DFT results

B lattice diffusion in face-centred cubic Rh / RPBE (remark: the same calculation in r2SCAN missed its lab check) / migration barrier of the interstitial B: 2.04 eV